Calculated properties

compound; space group; theory; average voltage vs. Li down to 0.05 V [V]; Li storage capacity down to 0.05 V [mAh/g]; volume change on Li uptake down to 0.05 V [%]
Mn2NbS6; C2/m, No. 12; DFT-r2SCAN; 1.58; 814; 78
Cu2MoSe4; I-42m, No. 121; DFT-r2SCAN; 1.58; 448; 58